| Compound | Space group | System | experiment | Theory | Remark | Surface energy σ [J m⁻²] |
|---|---|---|---|---|---|---|
| Al$_{2}$Pd$_{8}$Sb | C2/m | (100) slab, 6.6 Å thick film | - | DFT (PBEsol) | - | 1.88 |
| Al$_{4}$Cu$_{3}$Ir$_{4}$Mo | C2 | (100) slab, 8.1 Å thick film | - | hybrid DFT (HSE06) | doubtful: it includes the strain energy of another functional's geometry | 2.21 |
| Al$_{4}$Ir$_{5}$W | P4/mmm | (101) slab, 11.4 Å thick film | - | MACE-MPA-0 (machine-learned potential) | - | 2.74 |
| F$_{5}$K$_{4}$Rb | C2/m | (100) slab, 11.0 Å thick film | - | hybrid DFT (HSE06) | - | 0.55 |
| Pt3B2 | R-3c | (10-10) surface, 3.4 Å film | - | hybrid DFT (HSE06) | doubtful: it includes the strain energy of another functional's geometry | 1.39 |
| GaN$_{6}$Sc$_{3}$Y$_{2}$ | C2/m | (100) slab, 13.7 Å thick film | - | MACE-MPA-0 (machine-learned potential) | - | 0.87 |
| CuSnZr | Pnma | (010) slab, 8.6 Å thick film | - | hybrid DFT (HSE06) | doubtful: it includes the strain energy of another functional's geometry | 1.52 |
| CdS | Pmmn | (010) slab, 12.7 Å thick film | - | hybrid DFT (HSE06) | - | 0.26 |
| Ti$_{4}$W | P2$_{1}$/m | (001) slab, 6.9 Å thick film | - | EAM (force field) | - | 1.46 |
| Nb$_{2}$VW | Fm$\bar{3}$m | (110) slab, 9.0 Å thick film | - | DFT (PBEsol) | - | 2.64 |
| Ni$_{2}$PtZr$_{2}$ | P4/mbm | (100) slab, 6.9 Å thick film | - | DFT (PBEsol) | - | 2.27 |
| MoRhP | Pnma | (010) surface, 5.8 Å film | - | SevenNet-0 (machine-learned potential) | - | 1.22 |
| BaSrCdAs2 | Cmc21 | (100) surface, 9.0 Å film | - | CHGNet 0.3.0+D3(BJ) (machine-learned potential) | - | 0.61 |
| MoP$_{2}$V | P$\bar{3}$m1 | (10$\bar{1}$0) slab, 10.9 Å thick film | - | LDA (VWN) | doubtful: it includes the strain energy of another functional's geometry | 2.07 |
| AuZn5 | P21/m | (001) surface, 11.3 Å film | - | hybrid DFT (HSE06) | doubtful: it includes the strain energy of another functional's geometry | 0.84 |
| SeZn | Pmmn | (100) slab, 4.0 Å thick film | SeZn (F-43m): surface energy 0.6 J/m² ((110) face, fracture energy, fracture experiments) | DFT (r2SCAN) | - | 0.30 |
| ZrIrGa2 | Cmcm | (001) surface, 12.8 Å film | - | DFT (PBEsol) | - | 1.84 |
| AuBaMg$_{2}$Pt | I4mm | (100) slab, 8.7 Å thick film | - | hybrid DFT (HSE06) | doubtful: it includes the strain energy of another functional's geometry | 0.79 |
| Al$_{2}$BIr$_{6}$ | Fm$\bar{3}$m | (111) slab, 4.5 Å thick film | - | r²SCAN+rVV10 | - | 2.78 |
| Ag$_{2}$Au$_{4}$Pd$_{5}$ | P$\bar{1}$ | (100) slab, 4.8 Å thick film | - | DFT-LDA | doubtful: it includes the strain energy of another functional's geometry | 2.11 |
| Rh2Si | Pnma | (010) surface, 7.8 Å film | - | HSEsol | doubtful: it includes the strain energy of another functional's geometry | 2.47 |
| Pt$_{2}$Ta | Immm | (110) slab, 11.4 Å thick film | - | DFT (r2SCAN) | - | 1.90 |
| GaPdY$_{2}$ | P4/mmm | (110) slab, 7.4 Å thick film | - | HISS | doubtful: it includes the strain energy of another functional's geometry | 1.17 |
| FeRhTa$_{4}$ | P4/mcc | (101) slab, 7.8 Å thick film | - | hybrid DFT (HSE06) | doubtful: it includes the strain energy of another functional's geometry | 2.75 |